## boundary diffusion of Ag in hcp Ru along the (11-22)[1-100] symmetric tilt boundary
PBEsol results
remark: the same calculation in r2SCAN missed its lab check
E_m of the substitutional Ag–Ru vacancy pair along [1-100]: 2.24 eV
E_m of the substitutional Ag–Ru vacancy pair along [11-2-3]: 1.66 eV

## zinc-blende AlAs, defect pair of beryllium substituting for aluminum and tellurium substituting for arsenic (BeAl–TeAs), charge 0, atom: Te with 1 Be at 2.54 Å and 3 Al at 2.67 Å, part of the defect
PBEsol ΔSCF on r2SCAN geometries results
remark: such values missed their lab check, which had only other elements; one k-point can split like atoms by about 0.3 eV
Te 3d XPS chemical shift vs. Te on the As site (q = +1): -0.45 eV

## SiO2(101) (α-cristobalite, 4.9 single silanols/nm²), band of the O-H stretch of weakly hydrogen-bonded OH bonded to Si (the higher in wavenumber of 2 such; 3 modes per cell) at the reacting site before the step O-H* + SiPh(OMe)3 → O-SiPh(OMe)2* + MeOH, computational cell 1.6 nm² in area
r2SCAN+rVV10 results
average bond length for the stretching mode: 0.964 Å
longitudinal interatomic force constant (Cartesian IFC) of the bond: 48.9 eV/Å²
length of the H···O hydrogen bond: 2.55 Å

## reaction of adsorbed cyclo[CCHCH(O)CHCH] with adsorbed O to adsorbed cyclo[CCCHCH(O)CH] and OH on Ir(100)
harmonic transition-state theory on RPBE//rev-vdW-DF2 results
log10 of the forward rate constant in s⁻¹ at 200 °C, per site at unit coverages: 0.5
log10 of the forward rate constant in s⁻¹ at 300 °C, per site at unit coverages: 2.7
log10 of the forward rate constant in s⁻¹ at 400 °C, per site at unit coverages: 4.2
log10 of the backward rate constant in site⁻¹ s⁻¹ at 300 °C and unit coverages: 1.8

## clean Ni(111) surface, surface Ni atom (bonded to 9 Ni, and to N of the adsorbate; 0.1 Å above the adsorbate-free surface's top heavy atom; one of 2 alike) beside the adsorbed product of the step N2H4 → NHNH2* + H* (N2H4 dissociates at a bond to H), adsorbate coverage of 1.20 per nm²
r2SCAN+rVV10 results
remark: the product may have lower forms
shortest Ni-Ni bond distance: 2.40 Å
upper end of the Ni–Ni bond-length range: 2.57 Å
bond length between surface Ni and adsorbate N: 1.99 Å

## bond-breaking step CH3CH(CH3)OH* → CH3CH(CH2)OH* + hydrogen adatom on molybdenum (110) with a preadsorbed (CH3)3CN density of 2.9 nm⁻², slab area 1.75 × 10⁻¹⁴ cm² per cell
harmonic transition-state theory on RPBE//rev-vdW-DF2 results
remark: may be too fast, as any rise to the separated fragments isn't counted; the reactant is unbound in this method, so this means little
log10(k_f/s⁻¹) at 200 °C: 1.3
log10(k_f/s⁻¹) at 300 °C: 3.1
log10(k_f/s⁻¹) at 400 °C: 4.4

## amorphous indium gallium oxide with an atomic In:Ga ratio of 1:2, In atom (bonded to 5 O; to 6 O without the defect; 2.22 Å from the defect) at an O vacancy (charge +2; the missing O was bonded to 1 In and 2 Ga; nearest metals Ga at 2.0 Å, Ga at 2.1 Å, In at 2.2 Å, Ga at 3.3 Å and Ga at 3.5 Å)
LAK on r2SCAN geometries results
remark: such values missed their lab check, which had only other elements; a learned potential made the glass
indium-115 quadrupolar coupling C_Q: -206 MHz

## •N≡Ga3 dangling bond with an added F, near the interface of Al2O3 on Al0.25Ga0.75N(0001), distance from interface 2 1.2 Å, within Al0.25Ga0.75N, (000-1) N-face in contact with Al2O3
r²SCAN results
remark: one site in one model; the site was built around H, so may be tight; a lower structure may be missing; not checked against measurements
binding energy of F referenced to interstitial F (5.1 Å into Al0.25Ga0.75N), Fermi energy at the VBM of Al0.25Ga0.75N, positive = bound: 3.07 eV

## gaseous AlMe2(nPr), name: dimethyl(propyl)aluminium
binary-encounter-Bethe (BEB) theory on G0W0 levels//ωB97X-D3(BJ) results
remark: not checked against measurements
total cross section for ionization by electron impact at 10 eV: 0.0750 Å²
total cross section for ionization by electron impact at 12 eV: 0.673 Å²
total cross section for ionization by electron impact at 15 eV: 2.82 Å²
total cross section for ionization by electron impact at 20 eV: 7.46 Å²
total cross section for ionization by electron impact at 30 eV: 13.8 Å²
total cross section for ionization by electron impact at 50 eV: 18.4 Å²

## aminated monoclinic HfO2(001), with 3.8 bridging NH2 and 3.8 bridging OH per nm², after adding 3.8 HF per nm², one impact of a neutral 25 eV Ar atom, normally incident, aimed 0.12 Å from F at height 0.3 Å and 1.94 Å from Hf at depth 0.8 Å, substrate temperature 0 K, depths relative to the highest substrate atom, negative above it
r2SCAN molecular dynamics results
remark: one trajectory, not a mean
projectile depth at 70 fs: -0.69 Å
projectile depth at 110.5 fs: -1.19 Å
projectile depth at 160 fs: -2.37 Å
projectile depth at 184 fs: -2.98 Å
projectile depth at 206.5 fs: -3.56 Å
projectile depth at 251.5 fs: -4.73 Å

## In-Ga-Zn oxide (amorphous, 2:1:2 metal atomic ratio), In atom (bonded to 5 O at 2.12 to 2.25 Å), pristine structure from quench run 5
HSE06 on r2SCAN geometries results
remark: such values missed their lab check, which had only other elements; a learned potential made the glass
indium-115 quadrupolar coupling C_Q: -152 MHz

## non-crystalline LaAlO3, one Ne atom
r2SCAN on r2SCAN+rVV10 geometries results
remark: not checked against measurements; a learned potential made the glass; in some cells the top is approximate, as no saddle converged, or a structure isn't fully relaxed, or a lower site may be missing
energy barrier for diffusion along the easiest path through the glass (highest point minus lowest-energy site, median of 5 supercells): 1.53 eV

## In-Ga-Zn oxide (amorphous, 2:1:1 metal atomic ratio), O atom (neighbours Ga at 1.84 Å (which has 4 O), Ga at 1.90 Å (4 O), In at 2.14 Å (5 O); 2.1 Å from the defect) at an O vacancy (charge +2; the missing O was bonded to 1 In, 2 Ga and 1 Zn; nearest metals In at 1.9 Å, Ga at 2.2 Å, Zn at 2.2 Å, Ga at 2.3 Å and Zn at 2.9 Å)
LAK with a full core hole on r2SCAN geometries results
remark: such values missed their lab check; a learned potential made the glass
defect-induced shift of the same atom's O K-edge onset: -0.24 eV
defect-induced shift of the same atom's O K-edge absorption centroid: -0.12 eV

## amorphous TiSi2O6, reaction Si-O + H2O → Si-OH + H-O of one molecule with one Si-O bond, at one 1.61 Å bond picked for a low transition state, with the attacked Si bonded to 4 O, and the leaving O to 1 Si and 2 Ti at angles of 111° and 138° to the bond
rev-vdW-DF2 on r2SCAN+rVV10 geometries results
remark: barely checked against measurements; a learned potential made the glass; other bonds change too; probably about 0.2 eV too low, to judge by coupled cluster on molecules; the search is unsure in glasses with a metal; the attacked bond doesn't fully break; counted from a lower form of the glass
ΔE‡ (relative to the separated gas molecule and glass): -0.13 eV

## 4H-SiC, defect pair of gallium substituting for silicon and sulfur substituting for carbon (GaSi–SC), 4H polytype, charge +1, on the Si site with 4 C at 1.89 to 1.90 Å and the C site with 4 Si at 1.89 Å, atom: C with 3 Si at 1.85 to 1.86 Å and 1 Ga at 1.95 Å, 1.9 Å from the defect
PBEsol ΔSCF on r2SCAN geometries results
remark: such values missed their lab check
carbon 1s core-electron binding energy minus its value at the same site in the defect-free lattice: -0.01 eV
C 1s binding energy minus its site-averaged value in the defect-free lattice: 0.02 eV

## molybdenite (MoS2) [P6_3/mmc], defect pair of chlorine substituting for sulfur and selenium substituting for sulfur (ClS–SeS), 2H polytype, at the measured lattice, charge +1, atom: Mo with 4 S at 2.39 to 2.40 Å, 1 Cl at 2.46 Å and 1 Se at 2.52 Å, 2.5 Å from the defect
PBEsol ΔSCF on r2SCAN geometries results
remark: such values missed their lab check, which had only other elements
Mo 3d core-level binding energy shift from the defect-free crystal: 0.51 eV

## cubic GaAs, native arsenic interstitial (As_i), μ_tot(q = +1) = 0 μB, μ_tot(q = 0) = 1 μB, q = 0 in a metastable atomic configuration
r2SCAN + one-dimensional multiphonon theory with HSE06 coupling results
remark: one vibration describes it poorly; other routes probably dominate; such values missed their lab check badly, and real capture can be far faster
direct multiphonon electron capture cross-section at 300 K, charge state +1: 5.4e-19 cm²

## RhCl(PF3)2* → RhCl(PF3)* + PF3* on Rh(111) precovered with 5.1 O atoms/nm², slab area 1.57 × 10⁻¹⁴ cm² per cell
harmonic transition-state theory on r2SCAN+rVV10//rev-vdW-DF2 results
remark: the same calculation in rev-vdW-DF2 missed its lab check on clean surfaces' barriers; the barrier may be too high, as the path starts above the reactants' lowest state; the slab's lower magnetic state isn't used; may be too fast, as any rise to the separated fragments isn't counted
log10(k_f/s⁻¹) at 200 °C: 7.1
log10(k_f/s⁻¹) at 300 °C: 8.1
log10(k_f/s⁻¹) at 400 °C: 8.7
log10 of the unblocked reaction probability per gas-surface encounter at 300 °C (no blocking by the layer): 0.0

## Br-doped 2H-WSe2 (P63/mmc) with 1% of Se sites substituted (3.2×10²⁰ cm⁻³), regular array of neutral impurities in a bulk layered crystal clamped at its undoped r2SCAN+rVV10 lattice
r2SCAN on r2SCAN+rVV10 geometries results
remark: not checked against measurements
(E_F − E_CBM)_SOC − (E_F − E_CBM)_noSOC for the rigid-band pristine host with the same number of electrons: -0.003 eV

## TiSi2 [Fddd], I trapped at a vacancy of Ti, I with 4 Ti and 10 Si neighbors, one Si leaving its site to form the antisite Si_Ti
PBEsol on rescaled r2SCAN geometries results
remark: not checked against measurements; the small cell strains the interstitial, raising its energy
binding energy of interstitial iodine to the vacancy excluding ZPE (positive for attraction): 2.80 eV
energy released when the vacancy captures an interstitial I atom (positive if exothermic, with r²SCAN zero-point correction): 2.80 eV

## ordered GeSe0.25S0.75 [P-1], aluminum interstitial (Al_i), alloy with ordered site occupancies, growth conditions best suited to forming the defect, μ_Al − μ_Al(elemental) = -2.25 eV
r2SCAN+rVV10 with HSE06 band edges results
remark: a lower state may be missing; not checked against measurements
defect formation energy at the valence band maximum (q = +3): 1.12 eV
defect formation energy at the valence band maximum (q = +2): 1.53 eV
defect formation energy at the valence band maximum (q = +1): 2.01 eV
defect formation energy E^f for a mid-gap Fermi level: 2.82 eV

## reaction Rh(hfac)(CO)2 + H2O2 → Rh(OOH)(CO)2 + Hhfac in the gas phase, Hhfac: hexafluoroacetylacetone (enol), hfac: hexafluoroacetylacetonate
ωB97X-D3(BJ) results
r(Rh–O) for the bond formed in the first product: 1.97 Å
Mayer bond order of the new Rh-O bond in the first product: 0.87
first product's Hirshfeld charge on rhodium: 0.22 e
interatomic distance R(H-O) of the newly created bond in the second product: 0.99 Å
MBO of the newly formed H–O bond in product 2: 0.88

## beta-Si3N4 [P63/m], Tc on Si's site, net spin 0 μB at charge -1 and 1 μB at charge -2
r2SCAN + one-dimensional multiphonon theory with HSE06 coupling results
remark: the carrier changes its orbital on the way; from an extrapolated curve; such values missed their lab check badly, and real capture can be far faster
direct multiphonon electron capture cross-section at 300 K, charge state -1: 1.6e-17 cm²

## interstitial H near the interface of pseudomorphic Ge on Si(001), 6.8 Å on the Si side of interface 1, coordinated by 2 Si at charge +1 and by 1 Si at charge -1
HSE06 results
remark: one site in one model; one charge is only metastable; this method missed its lab check
defect level (+1/0) above E_V of germanium: -0.03 eV
energy from the +1/0 defect level up to the conduction band minimum of germanium: 0.48 eV
defect level (+1/0) above E_V of silicon: 0.93 eV
energy from the +1/0 defect level up to the conduction band minimum of silicon: 0.19 eV
defect level (+1/-1) above E_V of germanium: -0.19 eV
energy from the +1/-1 defect level up to the conduction band minimum of germanium: 0.64 eV

## non-crystalline Zr2Al2O7, one Ar atom, guest in the most stable position of one cell, its centre 2.23 Å from the nearest atom of the empty glass, nearest guest–host pair Ar–O at 2.58 Å
r2SCAN+rVV10 results
remark: not checked against measurements; a learned potential made the glass; bonds of the glass change
binding energy of the dissolved species in the host (free gas as zero, negative if bound): 1.29 eV
solution-energy zero-point correction ΔE_ZPE: 0.04 eV

## gas-phase ligand exchange Ni(EtCp)2 + AlCl3 → Ni(EtCp)Cl + Al(EtCp)Cl2
ωB97M-V//ωB97X-D3(BJ) results
remark: not checked against measurements
enthalpy of reaction at 298 K: 52.3 kJ/mol
molar Gibbs energy change on reaction at 100 °C and a pressure of 1 bar: 42.9 kJ/mol
molar Gibbs energy change on reaction at 200 °C and a pressure of 1 bar: 40.6 kJ/mol
molar Gibbs energy change on reaction at 300 °C and a pressure of 1 bar: 38.5 kJ/mol
molar Gibbs energy change on reaction at 400 °C and a pressure of 1 bar: 36.4 kJ/mol

## bare (-111) surface of monoclinic ZrO2, reaction N2H4 → NHNH2* + H* (dissociative adsorption), simulation box cross-sectional area: 1.33 nm2
r2SCAN+rVV10 results
remark: not checked against measurements
reactant adsorption energy (negative if bound): -1.95 eV
energy of reaction from isolated reactants to product: -1.12 eV
reaction energy referenced to the separated reactants, for the most favorable site found: -1.76 eV

## Ta_Mg-doped MgZnO2 (Pmc21) at 6.25% site fraction, 1.3×10²¹ Ta/cm³, ordered alloy, periodic array of neutral dopants, at the undoped r2SCAN lattice, site symmetry 1, no spin-orbit coupling
LAK on r2SCAN geometries results
remark: not checked against measurements; another form is close in energy, and other methods may prefer it
Fermi level relative to the conduction band minimum in the rigid-band model of the undoped host with the same number of electrons: 1.084 eV
DOS at the Fermi level in the rigid-band approximation (undoped host, same electron density): 2.3e+21 per eV per cm³

## ordered Hf0.5Zr0.5O2 [Pc], defect pair of aluminum substituting for zirconium and carbon substituting for oxygen (AlZr–CO), polar orthorhombic phase, alternating Hf/Zr (001) layers, charge state 0, S = 1/2, O site coordinated by 1 Hf and 2 Zr (average distance 2.11 Å), approximately C1 symmetry
r2SCAN on HSE06 geometries results
sum of Al atomic spin populations: 0.01 electrons
sum of C atomic spin populations: 0.75 electrons
sum of Hf atomic spin populations: 0.01 electrons
sum of O atomic spin populations: 0.20 electrons
sum of Zr atomic spin populations: 0.02 electrons

## interstitial H atom in the vicinity of the a-Al2O3/a-SiO2 interface, depth of 2.6 Å in amorphous Al2O3 from interface 1, 1 O neighbor(s) in charge state +1, 2 Al neighbor(s) in charge state -1, E_F = E_VBM of a-Al2O3, referenced to molecular H2
HSE06 results
remark: one site in one model; includes a wider rearrangement of the stack; the H stays a proton, with its electrons on the stack's own atoms; not checked against measurements
defect formation energy in charge state 0: 1.72 eV

## gaseous La(OMe), name: methoxolanthanum
binary-encounter-Bethe (BEB) theory on G0W0 levels//ωB97X-D3(BJ) results
remark: not checked against measurements
electron-impact ionization rate constant (Maxwellian EEDF, T_e = 2 eV): 6.7e-15 m³/s
electron-impact ionization rate constant (Maxwellian EEDF, T_e = 3 eV): 2.1e-14 m³/s
electron-impact ionization rate constant (Maxwellian EEDF, T_e = 5 eV): 6.2e-14 m³/s
electron-impact ionization rate constant (Maxwellian EEDF, T_e = 10 eV): 1.7e-13 m³/s

## In-Ga-Zn oxide (amorphous, 1:4:1 metal atomic ratio), O atom (bonded to 1 In, 1 Ga and 2 Zn; 3.37 Å from the defect) at an O vacancy (charge +2; the missing O was bonded to 2 Ga and 1 Zn; nearest metals Ga at 1.9 Å, Zn at 2.1 Å, Ga at 2.6 Å, Ga at 3.4 Å and Ga at 3.4 Å)
HSE06 on r2SCAN geometries results
remark: such values missed their lab check; a learned potential made the glass; includes a lasting rearrangement of the glass
C_Q(¹⁷O): 5.41 MHz